Calculated properties

DFT-PBEsol gives a Ga_{Al} center in WFe2Al intermetallic (space group P4/mmm, No. 123) (1 out of 8) a ΔE_sub of 0.61 eV.
DFT-r2SCAN gives a Nb_{Zr} center in PbZrO3 (lead zirconium oxide) (space group Imma, No. 74) (1 out of 6) a lattice parameter a of 5.813 Å, a unit-cell parameter b of 8.147 Å, a unit-cell edge length c of 5.919 Å, a mean distance between the dopant and its 6 nearest neighbours of 2.033 Å and a ΔV_atom/V_atom of -0.969 %.